Calculated properties

a cubic VN(100) contact on orthorhombic BaZnF4(010) was studied in r2SCAN+rVV10 with HSE06 band edges (remark: this method failed a lab check: a barrier's change between two metals on one substrate), where its electron barrier equals 0.94 eV and its hole barrier equals 6.23 eV.